Computed values

* antimonselite (Sb2Se3), rhodium on the antimony site, Wyckoff position 4c, coordinated by 5 Se at an average distance of 2.84 Å: r²SCAN+rVV10 (remark: this charge state isn't settled) distance from the Rh atom to its nearest neighbour, Se (charge +2) 2.45 Å, displacement of the Rh atom from the lattice site (charge +2) 0.39 Å, distance from the Rh atom to its nearest neighbour, Se (charge 0) 2.37 Å, displacement of the Rh atom from the lattice site (charge 0) 0.30 Å, distance from the Rh atom to its nearest neighbour, Se (charge -4) 2.44 Å, displacement of the Rh atom from the lattice site (charge -4) 1.90 Å